Within r2SCAN meta-GGA, Pd₃Te (I4̄, #82) is found to have a mass of S taken up in step 1 relative to initial sample mass of 10.8 %.
Fe₂Pt₅Al (P4/mmm, #123) was studied in r2SCAN meta-GGA, where its mass of S taken up in step 1 relative to initial sample mass equals 2.9 %.